Simulation summary

Mg5NpN5 (space group C2/m, No. 12) by r2SCAN => electron mass (along b) 1.5 m_e, electron mass (at 9° from the normal to the ab plane) 9.7 m_e, electron mass (at 9° from a) 13 m_e